the reaction CH3CHNHCH3* → CH3CNHCH3* + H* on Ru(10-15) was studied in RPBE//rev-vdW-DF2, where its activation barrier from the adsorbed reactant equals 0.59 eV.

the surface step cyclo[C(CH<sub>2</sub>CH<sub>3</sub>)CH<sub>2</sub>CH<sub>2</sub>CH<sub>2</sub>CH<sub>2</sub>]* → cyclo[C(CH<sub>2</sub>CH<sub>3</sub>)CH<sub>2</sub>CH<sub>2</sub>CH<sub>2</sub>CH]* + H* on the Ni-terminated δ-Ni<sub>2</sub>Si(100) surface, axes b < a < c was studied in optB88-vdW//rev-vdW-DF2 (remark: the same calculation in rev-vdW-DF2 missed its lab check), where its activation barrier from the adsorbed reactant equals 0.05 eV.

Within rev-vdW-DF2, the reaction Al(CH3)I* → Al(CH3)* + I* on Mo(110) (remark: this method missed its lab check; an adsorbate has partly split; a pose with a barely broken bond is lower; an earlier saddle may be higher; the top lies below the separated reactants or products) is found to have an activation barrier from the adsorbed reactant of -0.02 eV.

RhCl(CO)<sub>2</sub>* → RhCl(CO)* + CO* on Rh(111) precovered with 6.0 O atoms/nm² (slab cell with a surface area of 1.01 nm²) was studied in rev-vdW-DF2 (remark: this method missed its lab check on clean surfaces' barriers; the barrier may be too high, as the path starts above the reactants' lowest state), where its activation barrier from the adsorbed reactant equals 0.31 eV, its energy of the transition state relative to the gas-phase reactant equals -2.20 eV and its energy of the transition state less that on the clean surface, both relative to the gas equals 1.09 eV.

Within RPBE//rev-vdW-DF2, SiHF<sub>2</sub>(ads) → SiHF(ads) + F(ads) on C54-TiSi<sub>2</sub>(131) (Si/Ti termination, a < b < c) is found to have an activation barrier from the adsorbed reactant of 0.14 eV.

N(CH<sub>3</sub>)<sub>2</sub>* → CH<sub>3</sub>NCH<sub>2</sub>* + H* on the Si-terminated NiSi<sub>2</sub>(111) surface was studied in RPBE//rev-vdW-DF2, where its activation barrier from the adsorbed reactant equals 1.03 eV.

Within RPBE//rev-vdW-DF2, the surface reaction CH<sub>2</sub>(a) → CH(a) + H(a) on the Si termination of hexagonal MoSi<sub>2</sub>(10-11) is found to have an activation barrier from the adsorbed reactant of 0.96 eV.

Within rev-vdW-DF2, the reaction CH3NCH* → CH2NCH* + H* on Ir(111) (remark: this method missed its lab check) is found to have an activation barrier from the adsorbed reactant of 0.83 eV.

the reaction Cu(dmap)2* → Cu(CH3N(CH3)CH2CH(CH2)O)(dmap)* + H* on Al-terminated θ-CuAl2(001) precovered with 3.8 CH3 per nm² (1.83 nm² cell, dmap: 1-dimethylamino-2-propoxide) was studied in rev-vdW-DF2 (remark: this method missed its lab check on clean surfaces' barriers; the surface itself rearranges; the layer rearranges into a higher form than its reference, and a lower one may exist; the search may have missed a lower arrangement of the layer), where its activation barrier from the adsorbed reactant equals 1.50 eV and its energy of the transition state relative to the gas-phase reactant equals -3.06 eV.